DFT results

Within HSE, a neutral Au vacancy in Hf2ZrIrAu2Al3 (Amm2) (36-atom cell, from the pure elements) (remark: doubtful: it includes the strain energy of another functional's geometry) is found to have an energy of formation of 3.18 eV.
A neutral zirconium vacancy (V$_{Zr}$) (12-fold site) in Ni$_{4}$Zr$_{3}$Si$_{4}$ (Immm) (33 atoms per supercell) was studied in r²SCAN, where its DOS within ~0.4 eV of E$_{F}$ equals 0.486 states/eV per atom.
Hf$_{6}$NO (P-31c) was studied in GGA-PBEsol, where its ΔE$_{f}$ equals -1.22 eV/atom.
Within HISS+SOC, Bi2OSF2 (Pmc21) is found to have a calculated E$_{g}$^dir of 3.132 eV and a hole effective mass m$_{h}$* harmonically averaged over directions of 1.019 m0.
Within HSE, Ga$_{2}$InAl$_{3}$Rb$_{4}$ (Imm2) is found to have a mean atomic volume of 32.4 Å^3/atom.
Within LDA, the (001) SnV surface (I4/mmm) (22.3 Å thick film) is found to have a vacuum work function of 4.61 eV.
Within mBEEF, PbSn$_{3}$Cs$_{4}$Br$_{12}$ (I4/m) (remark: doubtful: it includes the strain energy of another functional's geometry) is found to have an energy relative to the composition-weighted average of CsPbBr$_{3}$ and CsSnBr$_{3}$ in their P4/mbm forms of 1.080 meV/atom.
Within GGA-PBEsol, Ga$_{2}$CuHf$_{6}$ (P-62m) is found to have a DOS within ~0.4 eV of E$_{F}$ of 0.924 states/eV per atom.